Calculated properties

Q: What does r2SCAN+D3(BJ) give for a 2D slab of GeS2 (P42/nmc) (thickness of 2 layers)?
A: The electron affinity is 4.2 eV.

Q: What does GGA-PBEsol give for SnCd2O4(010) (Pbam) (5.0 Å thick film)?
A: The electron affinity is 4.8 eV.

Q: What does rev-vdW-DF2 give for a 2D slab of rhombohedral CrCl3 (R-3) (thickness of 2 layers)?
A: The electron affinity is 5.0 eV.

Task: estimate the GGA-PBE result for Ge2TeSe(11-20) (R3m) (8.1 Å thick film).
Answer: electron affinity 4.2 eV

Q: What does r2SCAN+D3(BJ) give for LaSO(110) (Cmce) (8.0 Å thick film)?
A: The electron affinity is 1.6 eV.

Task: estimate the GGA-PBEsol result for TiSiC2(11-20) (R3m) (4.8 Å thick film).
Answer: electron affinity 4.1 eV

Task: estimate the GGA-PBEsol result for Pb2SSe(110) (P4/mmm) (12.0 Å thick film).
Answer: electron affinity 3.5 eV

Q: What does GGA-PBEsol give for BiAs(11-20) (R3m) (12.6 Å thick film)?
A: The electron affinity is 4.5 eV.

Task: estimate the DFT-LDA result for InCdScO4(11-20) (R3m) (5.2 Å thick film).
Answer: electron affinity 4.6 eV

Q: What does HSE06@PBE give for a 2D slab of BeSnS2 (Cm) (thickness of 4 layers) (remark: doubtful)?
A: The electron affinity is 4.5 eV.

Task: estimate the DFT-LDA result for marcasite-type OsP2(010) (17.7 Å thick film).
Answer: electron affinity 5.1 eV

Q: What does HSE03 give for a thin (110)-oriented layer of LiI (slab thickness of about 10 Å)?
A: The electron affinity is 1.9 eV.